Calculations on In3Ga2As5 [Cm] (-3% biaxial strain in the (100) plane) with DFT (PBE) yield an energy difference ΔE with respect to the unstrained lattice of 17.84 meV atom⁻¹ and a half-trace of the in-plane stress tensor (compression negative) of -3.466 GPa.